First-principles data

Cl occupying the oxygen site in a-InGaZnO$_4$, O site with initial bond lengths O–In = 2.06, 2.21, 2.24 Å and O–Zn = 2.16 Å by DFT (r2SCAN) (remark: a learned potential made the glass; not checked against measurements; one site in one model; includes a lasting rearrangement of the glass) → energy change on filling the oxygen vacancy from ½Cl$_2$ (charge 0 before and +1 after, Fermi level at the conduction band edge, negative if favourable) -1.84 eV, energy change on filling the oxygen vacancy from ½Cl$_2$ (charge +2 before and +1 after, Fermi level at the conduction band edge, negative if favourable) -2.30 eV
aqueous-phase [Cu(C$_2$HO$_4$)(H$_2$O)$_2$], roughly seesaw, singlet, ligand bound by 2 carboxyl O, protonated at carboxyl O; ligand, in any protonation state: oxalate by B3LYP-D4/C-PCM with no outer waters → maximum harmonic frequency ω$_{max}$ 3836 cm^-1
a-In–Ga–Zn–O with cation ratio In:Ga:Zn = 1:2:1, O atom (bonded to 1 In, 2 Ga and 1 Zn at 1.88 to 2.28 Å), non-defective cell, melt-quench realization 3 by r²SCAN with semicore states (remark: such values missed their lab check; a learned potential made the glass) → ¹⁷O quadrupole coupling constant (C_Q) 1.26 MHz
wurtzite AlN with In on 25% of the cation sites, with the dopants filling whole columns along c, stress-free, Al36In12N48 cell by DFT-LDA → c-axis longitudinal speed of sound under open-circuit conditions 8.87 km s⁻¹
aqueous-phase [SbCl(OH)$_2$], trigonal pyramid, spin singlet by ωB97M-V/SMD//B3LYP-D4 with 12 explicit outer waters → total charge on the outer waters from IAO population analysis -0.03 e
amorphous indium-zinc oxide (2:1 In:Zn), Zn atom (bonded to 4 O; 3.96 Å from the defect) at an O vacancy (charge +2; the missing O was bonded to 1 In and 3 Zn; nearest metals Zn at 2.0 Å, Zn at 2.0 Å, Zn at 2.3 Å, In at 2.7 Å and In at 3.3 Å) by DFT (r2SCAN) (remark: such values missed their lab check; a learned potential made the glass) → ⁶⁷Zn quadrupolar coupling constant C_Q -22.1 MHz, quadrupole asymmetry parameter η 0.33
the gas-phase reaction Si(CH3)3(OCH3) + SiH3OH → Si(CH3)3(OSiH3) + CH3OH, second reactant: a molecular model of a lone silanol, in its smallest model; surface modeled: silica by transition-state theory with Eckart tunneling on r²SCAN-D4//ωB97X-D3(BJ) (remark: not checked against measurements) → log₁₀ of the second-order rate constant (cm³ molecule⁻¹ s⁻¹) in the infinite-pressure limit at 100 °C -29.4, log₁₀ of the second-order rate constant (cm³ molecule⁻¹ s⁻¹) in the infinite-pressure limit at 200 °C -26.5, log₁₀ of the second-order rate constant (cm³ molecule⁻¹ s⁻¹) in the infinite-pressure limit at 300 °C -24.6, log₁₀ of the second-order rate constant (cm³ molecule⁻¹ s⁻¹) in the infinite-pressure limit at 400 °C -23.2
bare anatase TiO2(101), ordered monolayer of the thiol C11H22S (R-SH → RS* + H*, R = undec-10-enyl, H* on a surface anion), 5.17 molecules per nm², 2 per cell by rev-vdW-DF2 (remark: this kind of calculation missed its lab check; such changes were mostly too negative; protons moved, so the layer isn't quite the equation's product) → coating-induced work function change Δφ from the vacuum level shift under flat-band conditions -1.06 eV